At the PET-OMat-S (machine-learned potential) level, tetragonal Hf2TaMo3 (P4mm, No. 99) shows an arithmetic mean of the Voigt and Reuss shear moduli of 53.30 GPa, an E_VRH of 144.6 GPa, an elastic modulus C11 of 283.1 GPa, an elastic modulus C12 of 109.5 GPa, an elastic modulus C13 of 118.3 GPa and an elastic modulus C33 of 255.7 GPa. According to GGA-PBEsol, YCu4In (F-43m) has an arithmetic mean of the Voigt and Reuss shear moduli of 57.20 GPa, an E_VRH of 147.7 GPa, an elastic modulus C11 of 177.9 GPa, an elastic modulus C12 of 87.93 GPa, an elastic modulus C44 of 67.18 GPa and a Poisson's ratio (Voigt–Reuss–Hill average) of 0.291.